ScAl2N3 in Cm, +2.4% uniaxial strain along [100]
functional: HSEsol
computed energy gap: 4.71 eV

ordered AlSe0.5S0.5 in R3m, R3m order with 33% unlike pairs
functional: PBE+D3(BJ)
computed energy gap: 1.24 eV